DFT results

* lithium chromium manganese phosphide Li₃CrMnP₂ (Pccm): r2SCAN meta-GGA density 3.16 g/cm³, energy above competing phases 43 meV/atom, cohesive energy 3.25 eV/atom
* CaCu4As2 (R-3m): r2SCAN meta-GGA density 6.65 g/cm³, energy above competing phases 15 meV/atom, cohesive energy 3.75 eV/atom, states at Fermi level 0.19 per eV per atom
* Na5AgAs2 (R-3m): r2SCAN meta-GGA density 3.29 g/cm³, energy above competing phases 25 meV/atom, cohesive energy 2.24 eV/atom
* Nb5Ge3 (I4/mcm): r2SCAN meta-GGA density 8.50 g/cm³, energy above competing phases 13 meV/atom, cohesive energy 6.02 eV/atom, states at Fermi level 0.45 per eV per atom [observed: density 8.55 g/cm³ (W5Si3 type, X-ray density)]
* BaZnGe₂Se₆ (P1): DFT (PBEsol) density 5.28 g/cm³
* potassium cobalt arsenide K₃CoAs₂ (Ibam), non-spin-polarized: r2SCAN meta-GGA density 3.05 g/cm³, cohesive energy 2.43 eV/atom, states at Fermi level 0.746 per eV per atom
* LiCu₂PS₄ (Pmn2₁): r2SCAN meta-GGA density 3.40 g/cm³, energy above competing phases -9 meV/atom, cohesive energy 3.69 eV/atom
* C14 HfMn₂: DFT (PBE) density 11.32 g/cm³, energy above competing phases -96 meV/atom, cohesive energy 4.98 eV/atom, states at Fermi level 1.19 per eV per atom
* Ra2AgO3 (P-1): r2SCAN meta-GGA density 8.33 g/cm³, energy above competing phases 125 meV/atom, cohesive energy 4.17 eV/atom
* lead chromium oxide Pb₂CrO₅ (C2/m): r2SCAN meta-GGA density 6.98 g/cm³, energy above competing phases -30 meV/atom, cohesive energy 4.59 eV/atom [observed: density 7.01 g/cm³ (phoenicochroite)]
* BiIrSe₂S (Pnma): r²SCAN+rVV10 density 9.02 g/cm³, energy above competing phases 38 meV/atom, cohesive energy 4.14 eV/atom
* cesium thallium bismuth fluoride Cs₂TlBiF₆ (Fm-3m): r2SCAN meta-GGA density 5.61 g/cm³, energy above competing phases 26 meV/atom, cohesive energy 3.69 eV/atom
* C₄O₂N₄S₂ (C2/m): r²SCAN+D4 density 1.86 g/cm³
* Zr2V3Fe (R-3m): r2SCAN meta-GGA density 6.71 g/cm³, cohesive energy 5.06 eV/atom, states at Fermi level 0.80 per eV per atom
* nickel cadmium boride Ni₃CdB (Pm-3m): r2SCAN meta-GGA density 8.60 g/cm³, energy above competing phases 95 meV/atom, cohesive energy 4.34 eV/atom, states at Fermi level 0.81 per eV per atom
* Y-Ni-Ga compound Y₁₃Ni₂Ga₄ (Immm), non-spin-polarized: r2SCAN meta-GGA density 4.94 g/cm³, cohesive energy 4.20 eV/atom, states at Fermi level 1.28 per eV per atom
* KScH₂As₂O₈ (C2/c): r²SCAN+rVV10 density 3.20 g/cm³, energy above competing phases 1 meV/atom, cohesive energy 4.71 eV/atom
* Mg-Ga compound Mg₅Ga₂ (Ibam): DFT (PBE) density 2.99 g/cm³, energy above competing phases -8 meV/atom, cohesive energy 1.95 eV/atom, states at Fermi level 0.37 per eV per atom
* barium thulium oxide Ba₃Tm₄O₉ (R3): r2SCAN meta-GGA density 7.85 g/cm³, energy above competing phases -7 meV/atom
* cobalt niobium oxide CoNbO₄ (P-42₁m): r²SCAN+U density 5.83 g/cm³, energy above competing phases 65 meV/atom
* Y-Ni-Ga compound YNi₃Ga₂ (P6/mmm): DFT (PBE) density 7.40 g/cm³, energy above competing phases 13 meV/atom, cohesive energy 4.50 eV/atom, states at Fermi level 0.53 per eV per atom
* Eu2Nb5O9 (P4/mmm): r2SCAN meta-GGA density 7.33 g/cm³, energy above competing phases 28 meV/atom, cohesive energy 6.64 eV/atom, states at Fermi level 0.17 per eV per atom
* potassium copper gallium fluoride KCuGaF₆ (P-42₁m): r²SCAN+rVV10 density 3.95 g/cm³, energy above competing phases 37 meV/atom, cohesive energy 4.11 eV/atom
* CsAgSi₂Te₄ (P2/m): r²SCAN+rVV10 density 4.66 g/cm³, energy above competing phases 72 meV/atom, cohesive energy 3.26 eV/atom, states at Fermi level 0.05 per eV per atom
* BiPdO₂I (Cmcm): r²SCAN+rVV10 density 7.85 g/cm³, energy above competing phases 160 meV/atom, cohesive energy 3.58 eV/atom
* Pb3Ta2Se3 (P-6m2), no spin: r2SCAN meta-GGA density 10.28 g/cm³, cohesive energy 4.50 eV/atom, states at Fermi level 0.45 per eV per atom
* LuOCl (P4/nmm): optB86b-vdW density 7.87 g/cm³, energy above competing phases 49 meV/atom
* barium cobalt thorium oxide BaCo₂ThO₆ (P2₁/m): r²SCAN+U density 8.26 g/cm³
* Si₇C₄N₄ (P3m1): r2SCAN meta-GGA density 3.20 g/cm³, energy above competing phases 96 meV/atom, cohesive energy 6.15 eV/atom
* FeO (C2/c): r²SCAN+U density 5.79 g/cm³, energy above competing phases 10 meV/atom [observed: FeO (wüstite, Fm-3m): density 5.7 g/cm³]
* cesium beryllium iridium fluoride CsBeIrF₆ (P2₁/m): r2SCAN meta-GGA density 4.98 g/cm³, energy above competing phases 98 meV/atom, cohesive energy 4.40 eV/atom
* Ti2W3SiC4 (P-6m2): DFT (PBE) density 10.59 g/cm³, energy above competing phases 41 meV/atom, cohesive energy 7.58 eV/atom, states at Fermi level 0.37 per eV per atom